Computed values

an O vacancy in amorphous Ga2O3, 180-atom sample no. 3, Fermi level at the conduction band minimum, against ½O2 by r²SCAN (remark: a learned potential made the glass; not checked against measurements) -> lowest formation energy plus long-range migration barrier (charge +2) 4.79 eV